First-principles data

crystal	system	theory	remark	energy relative to the bulk wurtzite (P63mc) phase and free H2O at 0 K [meV per cation]	energy of the crystal that it was cut from relative to the bulk wurtzite (P63mc) phase [meV per cation]
free-standing rs-ZnO(100) (bulk space group Fm-3m, thickness of 8 cation layers)	2×2 surface unit cell, area 36 Å², H2O adsorbed on both sides, 2 on each	r2SCAN+rVV10	not checked against measurements	202.2	148.0